Simulation summary

We ran r²SCAN+rVV10 on trigonal ScTlSnBr6 (P312) (uniaxial strain ε = -0.75% along [1-100]) and found that its cell volume per atom is 34.8 Å³/atom.